DFT results

Compound, Space group, Theory, Result
Pt5HgSi, P4/mmm, r2SCAN, r2SCAN logarithmically averaged phonon energy ħω_log 9.5 meV; r2SCAN London penetration depth λL in the clean limit 42 nm; clean-limit coherence length (r2SCAN) 926 nm; electron–phonon coupling constant times mean square phonon energy 81 meV²
cubic SrAgAu4, "F-43m, cubic", r2SCAN, r2SCAN logarithmically averaged phonon energy ħω_log 6.3 meV; r2SCAN London penetration depth λL in the clean limit 50 nm; clean-limit coherence length (r2SCAN) 5687 nm; twice the first moment of the Eliashberg function α²F(ω) in r2SCAN 25 meV²